* amorphous HfO2 surface at a coverage of 6.7 OH per nm², C atom (in C6H16HfN2; bonded to 2 H, N and C; one of 2 alike) of the adsorbed product of the step O-H* + O-Hf(NEtMe)3* → (O)2Hf(NEtMe)2* + HNEtMe (earlier: Hf(NEtMe)4 binds at O-H and loses NEtMe as HNEtMe), coverage 0.84 per nm²: HSE06 ΔSCF on r2SCAN+rVV10 geometries (remark: not checked against measurements; one small patch, and a learned potential made the glass; the product may have lower forms) C 1s CLS relative to C bonded to 2 H, one N and one C in an isolated Hf(NEtMe)4 molecule -0.71 eV